crystal; space group; case; theory; result
Au2Ag; P-3m1; (0001) surface, 14.1 Å film; r2SCAN; "average distance from each atom to its closest neighbor 2.893 Å; film thickness (nucleus to nucleus) 11.94 Å; minimum interatomic distance 2.893 Å"
Cd2ZnTe3; I-4m2; (100) surface, 9.1 Å film; PBE; "average distance from each atom to its closest neighbor 2.725 Å; film thickness (nucleus to nucleus) 7.389 Å; minimum interatomic distance 2.624 Å"
TaW2; P-3m1; (10-10) surface, 15.8 Å film; PBE; "average distance from each atom to its closest neighbor 2.695 Å; film thickness (nucleus to nucleus) 14.07 Å; minimum interatomic distance 2.549 Å"
orthorhombic cadmium orthostannate; -; (010) facet, 14.9 Å film; PBEsol; "average distance from each atom to its closest neighbor 2.106 Å; film thickness (nucleus to nucleus) 13.59 Å; minimum interatomic distance 2.043 Å"
LaTiSi₂; #31; (100) facet, 9.3 Å film; PBEsol; "average distance from each atom to its closest neighbor 2.589 Å; film thickness (nucleus to nucleus) 7.950 Å; minimum interatomic distance 2.380 Å"
CuSnAs₂; #122; (110) facet, 8.2 Å film; PBE; "average distance from each atom to its closest neighbor 2.431 Å; film thickness (nucleus to nucleus) 6.934 Å; minimum interatomic distance 2.348 Å"
Sc₂InN₃; #164; (101̄0) facet, 5.6 Å film; PBEsol; "average distance from each atom to its closest neighbor 2.025 Å; film thickness (nucleus to nucleus) 4.444 Å; minimum interatomic distance 2.002 Å"
HfO₂ (hafnia); -; (100) thin film, about 9 Å thick, with Zr for the outermost Hf; PBEsol; "average distance from each atom to its closest neighbor 2.053 Å; z_max − z_min of the atomic positions 7.265 Å; substituent–host nearest-neighbor distance in the film 2.018 Å"